[GFN1-xTB (tight binding)] In₂Al₂P₃As (Pmm2): modulus of rigidity (Hill average) = 24.48 GPa, isotropic Young's modulus in the Voigt–Reuss–Hill (VRH) scheme = 65.54 GPa
[PET-OMat-S (machine-learned potential)] Cs₅KZnSe₄ (cesium potassium zinc selenide) (Cc): modulus of rigidity (Hill average) = 7.31 GPa, isotropic Young's modulus in the Voigt–Reuss–Hill (VRH) scheme = 18.83 GPa, highest zone-center phonon frequency of the computed cell = 149.8 cm-1, mixing enthalpy with respect to P63mc K₆ZnSe₄ and P63mc Cs₆ZnSe₄ = 9.912 meV atom⁻¹, VRH Poisson's ratio = 0.289, longitudinal sound velocity vl (polycrystalline) = 2.483 km s⁻¹